First-principles data

[DFT-HSE06] AgZn2GaO4 (I-42m), (001) surface, ending in half a plane of Zn over 2 O, from the bulk band edges: E_vac − E_CBM = 4.51 eV